First-principles data

Task: estimate the r2SCAN result for a (221) slab of cubic ScNi₃ (space group Pm-3m, no. 221).
Answer: work function 3.90 eV

Task: estimate the r²SCAN+rVV10 result for the (110) surface of La3PbO (space group Pm-3m).
Answer: work function 2.84 eV

Task: estimate the r2SCAN result for a (22-43) slab of hexagonal NbGe₂ (space group P6₂22, no. 180).
Answer: work function 4.38 eV

Q: What does r2SCAN give for a (111) slab of B2 LaIn?
A: The work function is 3.43 eV.

Task: estimate the r2SCAN result for a (113) slab of tetragonal Sc₂NiGa₈ (space group P4/mmm, no. 123) (NSP calculation).
Answer: work function 4.40 eV

Task: estimate the r2SCAN result for a (001) slab of monoclinic Ta₆Nb₃Te₂S₃ (space group P2₁/m, no. 11).
Answer: work function 3.68 eV

Q: What does r2SCAN give for a (310) slab of tetragonal Pr₂ErSi₂ (space group P4/mbm, no. 127)?
A: The work function is 3.29 eV.

Task: estimate the r2SCAN result for a (010) slab of orthorhombic Ti₂TaC₃ (space group Pnma, no. 62).
Answer: work function 3.86 eV

Q: What does r2SCAN give for a (110) slab of monoclinic Sr₂Pd₂In (space group C2/c, no. 15)?
A: The work function is 2.26 eV.

Q: What does r2SCAN give for the (11-3) surface of Hf2Ti3Ge4 (space group P21/c)?
A: The work function is 3.94 eV.

Q: What does r2SCAN give for the (010) surface of SmNi2Sn2 (space group P21/m) (no spin)?
A: The work function is 4.24 eV.

Q: What does r2SCAN give for a (10-12) slab of Ni2In-type Zr₂Al?
A: The work function is 3.77 eV.